Calculated properties

Interstitial Cu neighboring Mg incorporated on the Hf sublattice in monoclinic hafnium oxide (charge state -3) was studied in r²SCAN (remark: such values missed their lab check), where its initial-state O 1s core-level binding energy shift relative to the pristine crystal for an atom 1.6 Å from the defect center equals -0.92 eV, its initial-state O 1s core-level binding energy shift relative to the pristine crystal for an atom 1.7 Å from the defect center equals -0.53 eV, its initial-state O 1s core-level binding energy shift relative to the pristine crystal for an atom 2.4 Å from the defect center equals -1.00 eV, its initial-state O 1s core-level binding energy shift relative to the pristine crystal for an atom 2.5 Å from the defect center equals -0.94 eV, its initial-state O 1s core-level binding energy shift relative to the pristine crystal for an atom 2.9 Å from the defect center equals -0.99 eV and its O 1s binding energy shift from the defect-free crystal in the initial-state approximation, for one atom 3.1 Å from the defect centre (lower value of 2 site types at this distance) equals -0.80 eV.